First-principles data

[DD-PBE0 on HSE06 geometries] anatase TiO2 in No. 141, nitrogen–nitrogen defect pair (N_O–N_O), charge +1, spin 1/2, about Cs symmetry, nucleus: O with 3 Ti at 1.92 to 1.99 Å, 2.9 Å from the atom with the most spin, mean of 2 alike (remark: this charge is never the stable one): ¹⁷O hyperfine coupling (Axx + Ayy + Azz)/3 = -2.49 MHz, axial component of the ¹⁷O hyperfine tensor, (A∥ − A_iso)/2 = -2.56 MHz, ¹⁷O nuclear quadrupole coupling e²Qq/h = -1.03 MHz, net spin within the atom's Voronoi cell = 0.019 electrons